First-principles data

| Compound | Space group | Theory | Remark | ΔE_mix vs. Cm Cd₆S₅Se and Cm Cd₆Te₅Se [meV atom⁻¹] |
|---|---|---|---|---|
| Cd₆Te₄SSe | Cm | PBE | doubtful: it includes the strain energy of another functional's geometry | 11.65 |